| crystal | case | functional | length of the newly formed B-O bond in the product [Å] |
|---|---|---|---|
| SiO2(101) surface (α-cristobalite) bearing 4.9 OH/nm² as single silanols | reaction O-BCl2* + H2O + H2O → O-BCl(OH)* + HCl + H2O (co-reactant's ligand exchange; following O-H* + BCl3 → O-BCl2* + HCl; the grafted B is bonded to one O of the surface), 1.63 nm² surface cell | r2SCAN+rVV10 | 1.36 |